Simulation summary

crystal & space group & case & theory & result \\
\hline
Pd1 Sn5 & #69 & Pd-site Co (Co$_{\mathrm{Pd}}$), 1 in every 4 substituted & HSEsol & density of states within about 0.4 eV of the Fermi level 0.424 states/eV per atom \\
C4 Mo1 Nb1 Si2 & #156 & Mo-site In (In$_{\mathrm{Mo}}$), 1 in every 4 substituted & r2SCAN+SOC & substitution energy 0.56 eV \\
Ga3Al2P5 & Imm2 & (100) surface, 5.8 Å film & r2SCAN & ionization potential 5.73 eV \\
Al3 As2 B1 Ga2 Sb4 & #8 & - & MACE-MPA-0 (machine-learned potential) & volume 25.6 Å³/atom \\
Br6 Cs2 K1 Mo1 & #225 & - & LDA+SOC & magnetic moment 0.30 μB/atom \\
Cd1 S2 Te2 Zn3 & #6 & neutral Cd self-interstitial (Cd$_{\mathrm{i}}$), 32-site supercell & r2SCAN & calculated widest gap near the Fermi level 0.876 eV; calculated gap between filled and empty levels 0.876 eV \\
Ga1 In1 N1 Sb1(100) & #31 & 11.5 Å thick film & r2SCAN+SOC & ionization potential 4.67 eV \\
C2 Mo1 W3 & #10 & neutral C vacancy (V$_{\mathrm{C}}$) (site 2 of 4), 36-site supercell & r2SCAN+SOC & density of states within about 0.4 eV of the Fermi level 0.476 states/eV per atom \\